DFT results

With r²SCAN, we obtain for Al6Fe2TiZr3 (R3m, no. 160) (remark: doubtful) a magnetic moment per atom of 0.25 μB per atom.
With LAK, we obtain for L12 Mn3Pt (Pm-3m) (+1.2% uniaxial strain along [110]) a magnetic moment per atom of 3.05 μB per atom.
With SOGGA11, we obtain for Ni2RhTi (P4/mmm, no. 123) a magnetic moment per atom of 0.10 μB per atom.
Calculations on GaNiO3 (P63/mmc, no. 194) with HSEsol yield a magnetic moment per atom of 0.20 μB per atom.
With HSE, we obtain for SrRuPb2O6 (R-3) a magnetic moment per atom of 0.20 μB per atom.
With r²SCAN, we obtain for CoCuAl2 (P4/mmm) (on the lattice of TiCuAl2) a magnetic moment per atom of 0.30 μB per atom.
With r²SCAN, we obtain for Mn2CoPt9 (P-3m1) (remark: not the ground state) a magnetic moment per atom of 1.02 μB per atom.
Calculations on NiPt7 (Fm-3m, no. 225) (+2% equibiaxial strain in (001)) with r²SCAN (remark: doubtful) yield a magnetic moment per atom of 0.42 μB per atom.
Calculations on Cd2Mn5Te7 (R3m, no. 160) with r²SCAN (remark: not the ground state) yield a magnetic moment per atom of 1.79 μB per atom.
With OFR2, we obtain for RhV (Pm-3m, no. 221) a magnetic moment per atom of 0.91 μB per atom.
Calculations on ScMn2Si2 (I4/mmm) with SCAN+rVV10 yield a magnetic moment per atom of 0.86 μB per atom.
Calculations on Mn4Al3Si (P4/mmm) (+2.25% biaxial strain in the (001) plane, other dimensions held) with LDA yield a magnetic moment per atom of 0.75 μB per atom.